## KHoS2 in R-3m, electrons
DFT-HSE06 results
Seebeck coefficient at 900 K (doping 1e+18 per cm³): -676 μV/K
Seebeck coefficient at 900 K (doping 1e+19 per cm³): -478 μV/K
Seebeck coefficient at 900 K (doping 1e+20 per cm³): -284 μV/K
Seebeck coefficient at 900 K (doping 1e+21 per cm³): -116 μV/K

## monoclinic germanium(IV) sulfate (Ge(SO<sub>4</sub>)<sub>2</sub>) in No. 15
r2SCAN+rVV10 results
highest mode slope: 1.4 cm-1/GPa
highest mode Gruneisen parameter: 0.01
least Gruneisen parameter of modes from 50 cm-1: -0.05
bulk modulus: 12 GPa

## tetragonal NiPt<sub>8</sub> in No. 139
DFT-r2SCAN results
formation energy: -0.05 eV per atom

## monoclinic RbBe<sub>2</sub>P<sub>3</sub>O<sub>10</sub> in No. 15, CB electrons
HSE06 + SOC results
Seebeck coefficient at 300 K (doping 1e+18 per cm³): -414 μV/K
Seebeck coefficient at 300 K (doping 1e+19 per cm³): -222 μV/K
Seebeck coefficient at 300 K (doping 1e+20 per cm³): -73 μV/K

## tetragonal AcPaS<sub>4</sub> in No. 123
r2SCAN+rVV10 results
mean phonon frequency (Ac): 87 cm-1
mean phonon frequency (Pa): 97 cm-1
mean phonon frequency (S): 222 cm-1

## AgZnNi2F8 in C2/m, at 300 K
r2SCAN+U results
frequency below which heat is carried in 100 nm grains (50%): 83 cm-1
frequency below which heat is carried in 100 nm grains (90%): 213 cm-1

## 6H-barium ruthenate, temp. 600 K
DFT-r2SCAN results
median free path (heat carriers): 7.3 nm
median speed (heat carriers): 2.6 km/s
median lifetime (heat carriers): 2.5 ps

## orthorhombic InGaP<sub>2</sub>S<sub>8</sub> in No. 16
r2SCAN and r2SCAN+rVV10 results
static dielectric constant: 5.6

## jadeite (NaAlSi<sub>2</sub>O<sub>6</sub>), valence-band holes
r2SCAN + SOC results
remark: The holes are so heavy that they may hop rather than move in bands, which the calculation assumes
highest power factor over relaxation time (300 K): 13 ×10¹⁰ W/(m K² s)
highest power factor over relaxation time (600 K): 20 ×10¹⁰ W/(m K² s)
highest power factor over relaxation time (900 K): 21 ×10¹⁰ W/(m K² s)

## BaHf(BO3)2 in R-3c
DFT-r2SCAN results
highest polar longitudinal frequency: 1405 cm-1

## monoclinic Ca<sub>2</sub>CrSbO<sub>6</sub> in No. 11, temp. 300 K
r2SCAN+U results
lattice thermal conductivity (a): 6.4 W/(m K)
lattice thermal conductivity (b): 7.8 W/(m K)
lattice thermal conductivity (c): 6.7 W/(m K)

## rhombohedral Sr<sub>3</sub>AgSbO<sub>6</sub> in No. 167
DFT-r2SCAN results
volume: 14.8 Å³ per atom

## monoclinic KGdGeS<sub>4</sub> in No. 4
r2SCAN+rVV10 and HSE06 results
remark: signs depend on the cell's orientation
piezoelectric strain coefficient (d14): -1.0 pC/N
piezoelectric strain coefficient (d16): -3.4 pC/N
piezoelectric strain coefficient (d21): 1.6 pC/N
piezoelectric strain coefficient (d22): 5.0 pC/N
piezoelectric strain coefficient (d23): -4.5 pC/N
piezoelectric strain coefficient (d25): 0.8 pC/N

## Zn3Te2Se in Cc
r2SCAN+rVV10 and r2SCAN results
strongest infrared line: 183 cm-1
strongest infrared line's intensity: 146 km/mol
total infrared intensity: 916 km/mol
highest polar longitudinal frequency: 229 cm-1

## MgCo2O4 in Fd-3m, at 600 K
r2SCAN+U results
frequency below which heat is carried in 100 nm grains (50%): 142 cm-1
frequency below which heat is carried in 100 nm grains (90%): 332 cm-1

## B2AsP in I-42d
r2SCAN + SOC results
undoped conductivity over relaxation time (a, 600 K): 2.2e-05 ×10¹⁸ per Ω m s
undoped conductivity over relaxation time (a, 900 K): 0.0035 ×10¹⁸ per Ω m s
undoped conductivity over relaxation time (c, 600 K): 1.6e-05 ×10¹⁸ per Ω m s
undoped conductivity over relaxation time (c, 900 K): 0.0028 ×10¹⁸ per Ω m s